First-principles data

| Compound | Space group | Theory | Computed energy band gap [eV] |
|---|---|---|---|
| monoclinic InAu7O4 (indium gold oxide) | C2/m | revPBE | 0.5 |